Within r²SCAN+U, GdBiCr2O8 (space group Imm2) is found to have a distance between the nearest chromium and oxygen atoms of 1.66 Å, a distance between the nearest bismuth and oxygen atoms of 2.31 Å and a distance between the nearest gadolinium and oxygen atoms of 2.35 Å.
Within DFT (r2SCAN), Sr2Pd3CuGa4 (space group P-4m2) is found to have a number of 4d electrons per palladium atom in filled states of 9.4, a centre of gravity of the occupied Pd 4d states with respect to the Fermi energy of -3.39 eV, a number of 3d electrons per copper atom in filled states of 9.7, a centre of gravity of the occupied Cu 3d states with respect to the Fermi energy of -3.15 eV, a number of 4s electrons per gallium atom in filled states of 1.4 and a centre of gravity of the occupied Ga 4s states with respect to the Fermi energy of -6.36 eV.
TaRu2Au (space group P4/mmm) was studied in DFT (r2SCAN), where its abs(CQ) for Ru equals 45.0 MHz and its highest NQR transition frequency for Ru equals 13.3 MHz.
Within DFT (r2SCAN), Ca2MgAu2Ga3 (space group Cm) is found to have a Mg-site Vzz of -1.11 ×10²¹ V/m², an asymmetry parameter η of the Mg EFG tensor of 0.54, an abs(CQ) for Mg of 5.36 MHz and a highest NQR transition frequency for Mg of 1.53 MHz.
RaAg6F12 (space group R-3m) was studied in hybrid DFT (HSE06), where its calculated minimum vertical gap between the valence and conduction bands equals 0.79 eV and its calculated SOC-corrected band gap equals 0.72 eV.
InSb4Te7 (space group P-3m1) was studied in r²SCAN+rVV10, where its DOS at EF equals 0.26 per eV per atom.
CaPd2 (space group P63/mmc) was studied in DFT (r2SCAN), where its Ca-site Vzz equals -0.12 ×10²¹ V/m², its asymmetry parameter η of the Ca EFG tensor equals 0.00, its abs(CQ) for Ca equals 0.118 MHz and its highest NQR transition frequency for Ca equals 0.025 MHz.
Within r²SCAN+rVV10, C6H18Cl2N2O2 (space group P-1) is found to have a hydrostatic pressure coefficient of the energy gap of 219 meV/GPa, a calculated band gap volume deformation potential of -3.66 eV, a calculated direct-gap volume deformation potential aV of -3.67 eV and a K of 16.7 GPa.
CoMnGaO4 (space group P4122) was studied in r²SCAN+U, where its maximum local spin magnetic moment μ_spin within a sphere equals 3.98 μ_B and its ΔE (lowest non-altermagnetic order minus lowest altermagnetic order) equals -9.6 meV per magnetic atom.
C9H11NO5 (space group P21) was studied in r²SCAN+rVV10, where its N-site Vzz equals -10.3 ×10²¹ V/m², its asymmetry parameter η of the N EFG tensor equals 0.07, its abs(CQ) for N equals 5.10 MHz and its highest NQR transition frequency for N equals 3.91 MHz.
Within DFT (r2SCAN), Y4GeO8 (space group Pnma) is found to have a number of 4d electrons per yttrium atom in filled states of 1.2, a barycentre of the filled part of the Y 4d band referenced to the valence band edge Ev of -2.45 eV, a number of 4s electrons per germanium atom in filled states of 0.5, a barycentre of the filled part of the Ge 4s band referenced to the valence band edge Ev of -7.19 eV, a number of 4p electrons per germanium atom in filled states of 1.0 and a barycentre of the filled part of the Ge 4p band referenced to the valence band edge Ev of -4.39 eV.
Within DFT (r2SCAN), AcCuIO6 (space group C2) is found to have a calculated electronic band gap of 0.93 eV.